Computed values

Formula & System & Method & Remark & E$_{TS}$ − E(separately adsorbed products) [eV] & Transition-state energy relative to the gas-phase reactant [eV] \\
\hline
surface reaction Al(CH$_{3}$)$_{3}$(ad) → Al(CH$_{3}$)$_{2}$(ad) + CH$_{3}$(ad) on Al-terminated Al$_{3}$Ti(110) after deposition of 17.1 Al atoms/nm² & surface cell area 1.4 nm² & RPBE//rev-vdW-DF2 & the surface itself rearranges & 0.35 & 0.25 \\